DFT results

Calculations on ZnRaOTe (Cmcm, No. 63) with r2SCAN yield an electronic permittivity of 5.85, a lowest optical vibration at Γ of 30 cm⁻¹ and a highest vibration at Γ, with the longitudinal shift of 561 cm⁻¹.
Calculations on cubic perovskite rubidium magnesium hydride with r2SCAN yield an electronic permittivity of 3.44, a lowest optical vibration at Γ of 180 cm⁻¹ and a highest vibration at Γ, with the longitudinal shift of 1155 cm⁻¹.
Calculations on KGe2N3 (Cmc2_1, No. 36) with r2SCAN yield an electronic permittivity of 4.89, a lowest optical vibration at Γ of 139 cm⁻¹ and a highest vibration at Γ, with the longitudinal shift of 1067 cm⁻¹.
Calculations on PaLuO4 (I4_1/amd, No. 141) with r2SCAN yield an electronic permittivity of 5.09, a lowest optical vibration at Γ of 111 cm⁻¹ and a highest vibration at Γ, with the longitudinal shift of 674 cm⁻¹.
With r2SCAN, we obtain for Pb6BeI14 (R3) an electronic permittivity of 5.15.
With r2SCAN, we obtain for AlAcO3 (Pm-3m, No. 221) an electronic permittivity of 4.14, a lowest optical vibration at Γ of 179 cm⁻¹ and a highest vibration at Γ, with the longitudinal shift of 682 cm⁻¹.